Computed values

According to ωB97M-V/SMD//B3LYP-D4, the oxidation of the Si-C linkage of Si(OH)2F-CH2SiH3 (a SiC or SiCO cluster model) by H2SO5 in aqueous solution (multi-step oxidation pathway, 3 extra explicit waters, 1 mol L⁻¹ pre-associated etchant) (remark: this method missed its lab check; probably too high, as this functional overestimates saddles with a long O-O bond) has an electronic energy of the second transition state relative to the separated reactants (C-O forms, Si-C breaks, O-O breaks and 2 H transfers) of 81.6 kJ/mol.

According to ωB97M-V/SMD//B3LYP-D4, OH⁻ attack, with N(CH3)4⁺, on the Si-Si bond of SiH-Si in water, at a corner site of a ten-atom Si cluster capped with H that models a Si(111) surface (with 3 extra water molecules treated explicitly, 1 mol L⁻¹ preassembled etchant, via an associative pathway) (remark: this method missed its lab check; no saddle was found, so a constrained structure stands in for it) has an electronic energy of the second transition state relative to the separated reactants (Si-Si breaks) of -32.3 kJ/mol.